Computed values

crystal  theory  remark  result
monolayer CdCl2 stacked on monolayer MoSi2N4  r²SCAN+rVV10 with HSE06 band edges  this method failed a lab check: barrier for holes  VBM of MoSi2N4 relative to CdCl2 3.00 eV
Cr(110) on La-terminated X1 oxyorthosilicate-type La2SiO5(010)  r²SCAN+rVV10 with HSE06 band edges  -  n-type barrier height 2.05 eV